a-HfO2 slab with 6.7 surface OH per nm², reaction O-[C3H9Si]* + InMe3 → O-InMe2* + [C3H9Si]Me (InMe3 = trimethylindium) at a full inhibitor layer of (dimethylamino)trimethylsilane (bound by SiMe3(NMe2) + H* → SiC3H9* + C2H7N; 2.5 per nm²), less one molecule per cell,, lateral cell area 1.19 nm², under 10 Pa of gas; transition-state theory on ωB97M-V//r2SCAN+rVV10 (remark: not checked against measurements; one patch of a glass that a learned potential made; with estimated vibrations); lg(k/s⁻¹) for the reaction starting from the adsorbed state, 250 °C -11.8